{"compound": "free-standing (211) slab of antipolar orthorhombic (Pbca) Hf0.5Zr0.5O2 with 3 cation layers", "system": "indices based on a 10.0 × 5.2 × 5.1 Å unit cell, layered Hf/Zr ordering, bare surfaces", "method": "PBEsol on r²SCAN+rVV10 geometries", "remark": "not checked against measurements", "γ_surf (mean of both faces) [J/m^2]": 1.2, "excess energy over the monoclinic bulk crystal (space group P21/c) [meV per cation]": 626.1, "E(parent bulk) − E(monoclinic P21/c bulk) [meV per cation]": 40.9, "absolute electrostatic potential energy difference between the vacuum regions on either side of the slab [eV]": 0.01}
{"compound": "free-standing (001) slab of polar orthorhombic (Pca21) ZrO2 with 6 cation layers", "system": "polar axis along c, 2 H2O adsorbed on each surface and 1 H⁺ transferred from the positive to the negative surface per 27 Å² cell", "method": "PBEsol on r²SCAN+rVV10 geometries", "remark": "not checked against measurements", "γ_surf (mean of both faces, relative to the crystal and free H2O at 0 K) [J/m^2]": -0.3, "excess energy over the bulk monoclinic (P21/c) polymorph and free H2O molecules at 0 K [meV per cation]": -27.8, "E(parent bulk) − E(monoclinic P21/c bulk) [meV per cation]": 52.3}